Calculated properties

β-MgAgSb (space group P4/nmm) was studied in DFT (r2SCAN), where its lowest antisite pair formation energy equals 0.35 eV.
Within r2SCAN+U, Cr2NiO4 (space group No. 74) is found to have a lowest antisite pair formation energy of 1.42 eV.
Within DFT (r2SCAN), NiSi2Zr (space group No. 55) (elements: metals) is found to have a lowest antisite pair formation energy of 1.51 eV.
chalcopyrite AgInS2 (space group I-42d) was studied in DFT (r2SCAN), where its lowest antisite pair formation energy equals 1.24 eV.
Co4Fe (space group No. 87) was studied in DFT (r2SCAN), where its lowest antisite pair formation energy equals 0.11 eV.
LaScGe (space group I4/mmm) was studied in DFT (r2SCAN), where its lowest antisite pair formation energy equals 1.65 eV.
Fe2NiO4 (space group No. 91) (elements: metals) was studied in r2SCAN+U, where its lowest antisite pair formation energy equals 0.17 eV.
Within DFT (r2SCAN), AgCuGeSe3 (space group No. 9) is found to have a lowest antisite pair formation energy of 0.12 eV.
Within DFT (r2SCAN), Heusler Co2GaTi (elements: metals) is found to have a lowest antisite pair formation energy of 1.89 eV.
Within DFT (r2SCAN), Mn12Sc2Si7 (space group No. 174) is found to have a lowest antisite pair formation energy of 1.58 eV.
Within r2SCAN+rVV10, GeSe2Sr (space group No. 26) is found to have a lowest antisite pair formation energy of 1.16 eV.
Within hybrid DFT (HSE06), LiO8V3 (space group No. 11) is found to have a lowest antisite pair formation energy of 1.53 eV.
Al3Pd (space group No. 11) was studied in DFT (r2SCAN), where its lowest antisite pair formation energy equals 0.98 eV.
Al3C5Zr3 (space group No. 194) was studied in DFT (r2SCAN), where its lowest antisite pair formation energy equals 3.25 eV.
Within DFT (r2SCAN), BeNaSb (space group No. 194) (remark: another defect is cheaper) is found to have a lowest antisite pair formation energy of 2.70 eV.
FeMn5 (space group No. 65) was studied in DFT (r2SCAN), where its lowest antisite pair formation energy equals 0.30 eV.